Simulation summary

| Compound | System | Theory | Remark | a_iso(²⁷Al) [MHz] | ²⁷Al anisotropic hyperfine constant b (A∥ = a + 2b) [MHz] |
|---|---|---|---|---|---|
| aluminum nitride | Tc substituting for Al, charge +2, spin 1, about C3v symmetry, nucleus: Al with 4 N at 1.86 to 1.97 Å, 3.07 Å from the atom with the most spin, mean of 3 alike | DFT-HSE06 | the isotropic part lacks core polarization | 11.8 | 1.49 |
| alpha-aluminum oxide | complex of Cl substituting for O and F substituting for O, charge -1, spin 1/2, about C1 symmetry, nucleus: Al with 5 O at 1.83 to 2.14 Å, 2.48 Å from the atom with the most spin | PBEsol on HSE06 geometries | this charge is never the stable one; the isotropic part lacks core polarization | 394 | 14.8 |